First-principles data

| Crystal | Space group | Case | Theory | Remark | Result |
|---|---|---|---|---|---|
| Mg3Zn2S2Te3 | Imm2 | - | PET-OMat-S (machine-learned potential) | - | shear modulus (VRH average) 17.18 GPa; E_VRH 45.56 GPa; polycrystalline Poisson's ratio ν (Hill average) 0.326; polycrystalline longitudinal sound velocity 4.144 km s⁻¹; S-wave velocity of the polycrystalline material 2.106 km s⁻¹; θD from the mean sound velocity 231.7 K |
| B2 VRu | Pm-3m, cubic | - | PET-OMat-S (machine-learned potential) | - | shear modulus (VRH average) 68.56 GPa; E_VRH 186.8 GPa; elastic tensor component C11 285.0 GPa; elastic tensor component C12 197.5 GPa; elastic tensor component C44 92.66 GPa; polycrystalline Poisson's ratio ν (Hill average) 0.363 |
| cubic RbCdCl3 | Pm-3m | - | r2SCAN meta-GGA | - | shear modulus (VRH average) 15.88 GPa; E_VRH 41.53 GPa; elastic tensor component C11 66.02 GPa; elastic tensor component C12 20.83 GPa; elastic tensor component C44 12.51 GPa; polycrystalline Poisson's ratio ν (Hill average) 0.307 |
| SrCuSn | P63/mmc | - | PET-OMAD-S (machine-learned potential) | - | shear modulus (VRH average) 14.38 GPa; E_VRH 38.72 GPa; elastic tensor component C11 76.66 GPa; elastic tensor component C12 60.57 GPa; elastic tensor component C13 25.42 GPa; elastic tensor component C33 42.21 GPa |
| tetragonal Cu2RhAl3 | P4/mmm, tetragonal | - | PET-OMAD-S (machine-learned potential) | - | shear modulus (VRH average) 38.92 GPa; E_VRH 106.9 GPa; elastic tensor component C11 151.0 GPa; elastic tensor component C12 141.4 GPa; elastic tensor component C13 124.3 GPa; elastic tensor component C33 186.8 GPa |
| rhombohedral Sr3CoPtO6 | R-3c, rhombohedral | - | PET-OMat-S (machine-learned potential) | - | shear modulus (VRH average) 58.01 GPa; E_VRH 147.9 GPa; polycrystalline Poisson's ratio ν (Hill average) 0.275; polycrystalline longitudinal sound velocity 5.309 km s⁻¹; S-wave velocity of the polycrystalline material 2.958 km s⁻¹; θD from the mean sound velocity 407.3 K |
| trigonal TiTa3CN3 | P3m1, trigonal | - | MACE-MPA-0 (machine-learned potential) | - | shear modulus (VRH average) 111.8 GPa; E_VRH 299.1 GPa; elastic tensor component C11 442.9 GPa; elastic tensor component C12 211.7 GPa; elastic tensor component C13 248.2 GPa; elastic tensor component C33 468.1 GPa |
| monoclinic Ag2MgSnSe2Te2 | C2, monoclinic | - | PET-OMat-S (machine-learned potential) | - | shear modulus (VRH average) 12.95 GPa; E_VRH 34.98 GPa; polycrystalline Poisson's ratio ν (Hill average) 0.350; polycrystalline longitudinal sound velocity 3.307 km s⁻¹; S-wave velocity of the polycrystalline material 1.588 km s⁻¹; θD from the mean sound velocity 168.9 K |
| Sr2VO3 | C2/m | - | PET-OMat-S (machine-learned potential) | - | shear modulus (VRH average) 61.69 GPa; E_VRH 153.8 GPa; polycrystalline Poisson's ratio ν (Hill average) 0.247; polycrystalline longitudinal sound velocity 5.992 km s⁻¹; S-wave velocity of the polycrystalline material 3.474 km s⁻¹; θD from the mean sound velocity 467.0 K |
| tetragonal Fe5Co2Ni | I4/mmm, tetragonal | - | EAM (force field) | - | shear modulus (VRH average) 65.30 GPa; E_VRH 173.7 GPa; elastic tensor component C11 204.3 GPa; elastic tensor component C12 153.1 GPa; elastic tensor component C13 153.1 GPa; elastic tensor component C33 204.5 GPa |
| rhombohedral HfTa2VC3 | R3m, rhombohedral | - | MACE-MPA-0 (machine-learned potential) | - | shear modulus (VRH average) 105.1 GPa; E_VRH 277.3 GPa; elastic tensor component C11 486.7 GPa; elastic tensor component C12 162.1 GPa; elastic tensor component C13 150.3 GPa; elastic tensor component C33 403.4 GPa |
| rhombohedral MgScAu4Zn2 | R-3m, rhombohedral | ordered R-3m structure with 50% unlike-atom pairs | MACE-MPA-0 (machine-learned potential) | - | shear modulus (VRH average) 21.35 GPa; E_VRH 59.50 GPa; elastic tensor component C11 142.9 GPa; elastic tensor component C12 88.52 GPa; elastic tensor component C13 63.73 GPa; elastic tensor component C33 126.2 GPa |
| tetragonal Pd2AgSn | P4/mmm, tetragonal | - | PET-OMat-S (machine-learned potential) | - | shear modulus (VRH average) 32.26 GPa; E_VRH 88.93 GPa; elastic tensor component C11 160.9 GPa; elastic tensor component C12 85.41 GPa; elastic tensor component C13 113.5 GPa; elastic tensor component C33 154.2 GPa |
| orthorhombic HfGe | Pnma, orthorhombic | - | PET-OMat-S (machine-learned potential) | - | shear modulus (VRH average) 54.50 GPa; E_VRH 142.4 GPa; polycrystalline Poisson's ratio ν (Hill average) 0.307; polycrystalline longitudinal sound velocity 4.172 km s⁻¹; S-wave velocity of the polycrystalline material 2.202 km s⁻¹; θD from the mean sound velocity 276.9 K |
| Pd2In | C2/m | - | PET-OMat-S (machine-learned potential) | - | shear modulus (VRH average) 41.79 GPa; E_VRH 113.0 GPa; polycrystalline Poisson's ratio ν (Hill average) 0.352; polycrystalline longitudinal sound velocity 4.142 km s⁻¹; S-wave velocity of the polycrystalline material 1.979 km s⁻¹; θD from the mean sound velocity 257.7 K |
| orthorhombic Ta3Mo5 | Imm2, orthorhombic | - | PET-OMat-S (machine-learned potential) | - | shear modulus (VRH average) 84.78 GPa; E_VRH 226.6 GPa; polycrystalline Poisson's ratio ν (Hill average) 0.337; polycrystalline longitudinal sound velocity 5.187 km s⁻¹; S-wave velocity of the polycrystalline material 2.575 km s⁻¹; θD from the mean sound velocity 337.3 K |
| tetragonal Pd3Co3Ni | I4mm, tetragonal | - | MACE-MPA-0 (machine-learned potential) | - | shear modulus (VRH average) 79.11 GPa; E_VRH 207.3 GPa; polycrystalline Poisson's ratio ν (Hill average) 0.310; polycrystalline longitudinal sound velocity 5.326 km s⁻¹; S-wave velocity of the polycrystalline material 2.795 km s⁻¹; θD from the mean sound velocity 395.8 K |
| Ti2Au3 | Cmcm | - | PET-OMat-S (machine-learned potential) | - | shear modulus (VRH average) 44.85 GPa; E_VRH 121.6 GPa; polycrystalline Poisson's ratio ν (Hill average) 0.356; polycrystalline longitudinal sound velocity 3.884 km s⁻¹; S-wave velocity of the polycrystalline material 1.838 km s⁻¹; θD from the mean sound velocity 238.6 K |
| orthorhombic Ag3BiSe4 | Pmn2_1, orthorhombic | - | PET-OMat-S (machine-learned potential) | - | shear modulus (VRH average) 8.47 GPa; E_VRH 23.85 GPa; ΔE relative to Pc -22.20 meV per atom; polycrystalline Poisson's ratio ν (Hill average) 0.408; polycrystalline longitudinal sound velocity 3.006 km s⁻¹; S-wave velocity of the polycrystalline material 1.184 km s⁻¹ |
| tetragonal Ti4Ag3 | I4/mmm, tetragonal | - | EAM (force field) | - | shear modulus (VRH average) 30.21 GPa; E_VRH 82.01 GPa; elastic tensor component C11 153.6 GPa; elastic tensor component C12 49.67 GPa; elastic tensor component C13 84.96 GPa; elastic tensor component C33 116.9 GPa |
| cubic MoMnIrGe | F-43m, cubic | - | PET-OMat-S (machine-learned potential) | - | shear modulus (VRH average) 90.85 GPa; E_VRH 239.5 GPa; elastic tensor component C11 315.1 GPa; elastic tensor component C12 171.4 GPa; elastic tensor component C44 106.2 GPa; polycrystalline Poisson's ratio ν (Hill average) 0.318 |
| monoclinic Sn2CdO2I2 | C2/m, monoclinic | lattice fixed to that of Pb2CdO2I2 | r2SCAN+rVV10 | - | shear modulus (VRH average) 13.79 GPa; E_VRH 34.57 GPa; polycrystalline Poisson's ratio ν (Hill average) 0.253 |
| orthorhombic VMnCoNi | Pmmm, orthorhombic | - | MACE-MPA-0 (machine-learned potential) | - | shear modulus (VRH average) 105.3 GPa; E_VRH 262.2 GPa; polycrystalline Poisson's ratio ν (Hill average) 0.245; polycrystalline longitudinal sound velocity 6.192 km s⁻¹; S-wave velocity of the polycrystalline material 3.601 km s⁻¹; θD from the mean sound velocity 528.2 K |
| tetragonal FeRh4ZnCd2 | P4/mmm, tetragonal | - | DFT (PBEsol) | not the ground state | shear modulus (VRH average) 54.87 GPa; E_VRH 149.8 GPa; elastic tensor component C11 284.1 GPa; elastic tensor component C12 104.4 GPa; elastic tensor component C13 167.6 GPa; elastic tensor component C33 219.9 GPa |
| cubic Na2LiGaF6 | Fm-3m, cubic | - | PET-MAD-S 1.6 (machine-learned potential) | - | shear modulus (VRH average) 35.46 GPa; E_VRH 89.48 GPa; elastic tensor component C11 108.1 GPa; elastic tensor component C12 39.77 GPa; elastic tensor component C44 36.34 GPa; polycrystalline Poisson's ratio ν (Hill average) 0.262 |
| cubic Zr3Ge | Pm-3n, cubic | - | PET-OMat-S (machine-learned potential) | - | shear modulus (VRH average) 32.33 GPa; E_VRH 87.38 GPa; elastic tensor component C11 157.2 GPa; elastic tensor component C12 68.25 GPa; elastic tensor component C44 26.06 GPa; polycrystalline Poisson's ratio ν (Hill average) 0.351 |
| La2CI2 | P-3m1 | - | vdW-DF-cx | - | shear modulus (VRH average) 17.43 GPa; E_VRH 44.16 GPa; elastic tensor component C11 77.34 GPa; elastic tensor component C12 27.29 GPa; elastic tensor component C13 12.17 GPa |
| Ga4NP2As | Pm | - | DFT (PBEsol) | - | shear modulus (VRH average) 52.95 GPa; E_VRH 133.2 GPa; polycrystalline Poisson's ratio ν (Hill average) 0.258; Vickers hardness predicted by an empirical model 7.995 GPa; polycrystalline longitudinal sound velocity 5.748 km s⁻¹; S-wave velocity of the polycrystalline material 3.284 km s⁻¹ |
| trigonal Hg3Mg5S7Se | P3m1, trigonal | - | PET-MAD-S 1.6 (machine-learned potential) | - | shear modulus (VRH average) 17.09 GPa; E_VRH 46.46 GPa; elastic tensor component C11 78.64 GPa; elastic tensor component C12 47.47 GPa; elastic tensor component C13 39.02 GPa; elastic tensor component C33 86.70 GPa |
| tetragonal La2Cu2Se5 | P4_2/m, tetragonal | - | MACE-MPA-0 (machine-learned potential) | - | shear modulus (VRH average) 11.92 GPa; E_VRH 33.40 GPa; elastic tensor component C11 77.37 GPa; elastic tensor component C12 42.98 GPa; elastic tensor component C13 49.16 GPa; elastic tensor component C33 66.19 GPa |
| hexagonal TiZr8 | P6/mmm, hexagonal | - | MACE-MPA-0 (machine-learned potential) | - | shear modulus (VRH average) 36.19 GPa; E_VRH 95.88 GPa; elastic tensor component C11 151.9 GPa; elastic tensor component C12 75.85 GPa; elastic tensor component C13 53.85 GPa; elastic tensor component C33 151.5 GPa |
| monoclinic Ca2LaAsO6 | P2_1/c, monoclinic | - | MACE-MPA-0 (machine-learned potential) | - | shear modulus (VRH average) 54.86 GPa; E_VRH 143.9 GPa; polycrystalline Poisson's ratio ν (Hill average) 0.312; polycrystalline longitudinal sound velocity 6.437 km s⁻¹; S-wave velocity of the polycrystalline material 3.367 km s⁻¹; θD from the mean sound velocity 472.3 K |